GGA-PBEsol run on CuPt-ordered Ga2AsSb(11-20) (space group R3m), 6.3 Å film finished: surface energy = 0.60 J/m²
r²SCAN run on Nb2TaC3(010) (space group Immm), 6.7 Å film (remark: doubtful: it includes the strain energy of another functional's geometry) finished: surface energy = 1.58 J/m²
GGA-PBEsol run on TiZrO4(010) (space group P21/m), 3.6 Å film finished: surface energy = 0.55 J/m²
WC run on CoAg (space group R-3m), (11-20) surface, 5.4 Å film (remark: doubtful: it includes the strain energy of another functional's geometry) finished: surface energy = 1.64 J/m²